Hf₂ZrVS₈ (space group P2/m), P replacing S (P_S) (next to 2 Hf and 1 V), site fraction 1/16
functional: r2SCAN
density of states within about 0.4 eV of the Fermi energy: 0.154 states/eV per atom
spin polarization P close to the Fermi level: 50.12 %
total magnetization of the cell: 1.011 Bohr magnetons
maximum site-projected spin moment: 1.145 Bohr magnetons